a free-standing (110) film of 6 cation layers cut from tetragonal (P42/nmc) Hf0.5Zr0.5O2, indexed on a 3.6 × 3.6 × 5.2 Å cell, Hf and Zr in alternate planes, with 1 HF taken up on each face per 26 Å² cell by PBEsol on r²SCAN+rVV10 geometries (remark: not checked against measurements; it may have no barrier to the lower form; only metastable) -> surface energy per unit area (mean of both faces, relative to the crystal and free HF at 0 K) 0.5 J/m2, E_form from bulk monoclinic P21/c and free molecular HF at 0 K 236.5 meV per cation, energy of adsorption on the initially bare film, per HF (negative when energetically favoured) -2.270 eV
a free-standing (110) film of 6 cation layers cut from tetragonal (P42/nmc) ZrO2, indexed on a 3.6 × 3.6 × 5.2 Å cell, with 1 H2O taken up on each face per 26 Å² cell by LDA on r²SCAN+rVV10 geometries (remark: the same calculation in r2SCAN+rVV10 missed its lab check; it may have no barrier to the lower form; only metastable) -> surface energy per unit area (mean of both faces, relative to the crystal and free H2O at 0 K) 0.7 J/m2, energy of adsorption on the initially bare film, per H2O (negative when energetically favoured) -2.373 eV
Pca2_1 HfO2 (110) slab in vacuum (8 cation layers), c-axis polarization, substitution of 2 Cl for one O on both sides of the slab (1 per side, cell area 36 Å²) by PBEsol on r²SCAN+rVV10 geometries (remark: not checked against measurements) -> surface energy per unit area (mean of both faces, relative to the crystal and free HCl and H2O at 0 K) 0.6 J/m2, formation energy relative to bulk monoclinic P21/c and gas-phase HCl and H2O at 0 K 231.1 meV per cation, energy of the uncleaved crystal above the bulk monoclinic phase (space group P21/c) 60.0 meV per cation, energy of the exchange reaction between the bare film and HCl, evolving H2O, per O replaced by 2 Cl (negative if exothermic) -2.462 eV, absolute vacuum-level difference between the two surfaces 0.01 eV